First-principles data

Within r2SCAN+U, NaTl$_{3}$Cu$_{4}$Te$_{2}$O$_{12}$ (C2/m, No. 12) is found to have a field gradient Vzz (Na) of -1.02 ×10²¹ V/m², a field gradient's asymmetry (Na) of 0.67, a quadrupole coupling size (Na) of 2.58 MHz, a highest NQR line (Na) of 1.38 MHz, a field gradient Vzz (Cu) of -14.5 ×10²¹ V/m² and a field gradient's asymmetry (Cu) of 0.21.
CsRbSe (Pnma, No. 62) was studied in r2SCAN+rVV10, where its field gradient Vzz (Cs) equals 4.83 ×10²¹ V/m², its field gradient's asymmetry (Cs) equals 0.43, its quadrupole coupling size (Cs) equals 0.400 MHz, its highest NQR line (Cs) equals 0.084 MHz, its field gradient Vzz (Rb) equals -2.33 ×10²¹ V/m² and its field gradient's asymmetry (Rb) equals 0.69.
FrAcO$_{2}$ (P6$_{3}$/mmc, No. 194) was studied in DFT-r2SCAN, where its field gradient Vzz (Fr) equals -40.5 ×10²¹ V/m², its field gradient's asymmetry (Fr) equals 0.00, its field gradient Vzz (Ac) equals 49.0 ×10²¹ V/m², its field gradient's asymmetry (Ac) equals 0.00, its field gradient Vzz (O) equals 0.98 ×10²¹ V/m² and its field gradient's asymmetry (O) equals 0.00.
YTiGe3 (P63/mmc) was studied in DFT-r2SCAN, where its field gradient Vzz (Ge) equals -2.48 ×10²¹ V/m², its field gradient's asymmetry (Ge) equals 0.81, its quadrupole coupling size (Ge) equals 11.7 MHz and its highest NQR line (Ge) equals 1.85 MHz.
SrLa$_{3}$Rh (P6$_{3}$/mmc, No. 194) was studied in DFT-r2SCAN, where its field gradient Vzz (Sr) equals 0.34 ×10²¹ V/m², its field gradient's asymmetry (Sr) equals 0.00, its quadrupole coupling size (Sr) equals 2.50 MHz, its highest NQR line (Sr) equals 0.417 MHz, its field gradient Vzz (La) equals -6.83 ×10²¹ V/m² and its field gradient's asymmetry (La) equals 0.05.
OsClF$_{3}$ (P$\bar{1}$, No. 2) was studied in r2SCAN+rVV10, where its field gradient Vzz (Cl) equals 19.1 ×10²¹ V/m², its field gradient's asymmetry (Cl) equals 0.34, its quadrupole coupling size (Cl) equals 37.7 MHz and its highest NQR line (Cl) equals 19.2 MHz.
RhPd$_{4}$Cu$_{5}$ (P4/mmm, No. 123) was studied in DFT-r2SCAN, where its field gradient Vzz (Rh) equals -1.17 ×10²¹ V/m² and its field gradient's asymmetry (Rh) equals 0.00.
Within DFT-r2SCAN, Ag2SiF8 (C2/m) is found to have a field gradient Vzz (Ag) of 19.7 ×10²¹ V/m², a field gradient's asymmetry (Ag) of 0.49, a field gradient Vzz (Si) of 2.06 ×10²¹ V/m² and a field gradient's asymmetry (Si) of 0.00.
Ca$_{2}$Ge$_{7}$O$_{16}$ (P$\bar{4}$b2, No. 117) was studied in DFT-r2SCAN, where its field gradient Vzz (Ca) equals -4.67 ×10²¹ V/m², its field gradient's asymmetry (Ca) equals 0.50, its quadrupole coupling size (Ca) equals 4.61 MHz and its highest NQR line (Ca) equals 0.962 MHz.
Within DFT-r2SCAN, K$_{2}$FeS$_{2}$F (P$\bar{3}$m1, No. 164) is found to have a field gradient Vzz (Fe) of 0.66 ×10²¹ V/m², a field gradient's asymmetry (Fe) of 0.58, a field gradient Vzz (F) of 0.087 ×10²¹ V/m² and a field gradient's asymmetry (F) of 0.77.
Within DFT-r2SCAN, YCoPdSi$_{2}$ (I$\bar{4}$m2, No. 119) is found to have a field gradient Vzz (Y) of -1.05 ×10²¹ V/m², a field gradient's asymmetry (Y) of 0.03, a field gradient Vzz (Co) of -0.81 ×10²¹ V/m², a field gradient's asymmetry (Co) of 0.06, a quadrupole coupling size (Co) of 8.27 MHz and a highest NQR line (Co) of 1.77 MHz.
Within DFT-r2SCAN, Na$_{2}$HoWO$_{4}$(PO$_{4}$) (Ibca, No. 73) is found to have a field gradient Vzz (P) of 1.44 ×10²¹ V/m² and a field gradient's asymmetry (P) of 0.15.